Calculated properties

PBEsol ΔSCF on r²SCAN+rVV10 geometries gives a Ti atom (in C4H12N2Ti; bonded to 2 N, and to 3 W of the surface) of the adsorbed product of the step Ti(NMe2)3* → Ti(NMe2)2* + NMe2* (earlier: Ti(NMe2)4 dissociates at its bond to NMe2) on adsorbate-free W(110) (coverage 0.88 per nm²) (remark: not checked against measurements; the product may have lower forms; less sure for a transition metal in a compound) a core-level Ti 2p3/2 binding-energy shift (relative to Ti bonded to 4 N in gaseous Ti(NMe2)4, after adding the adsorbate-free surface's work function) of -1.36 eV.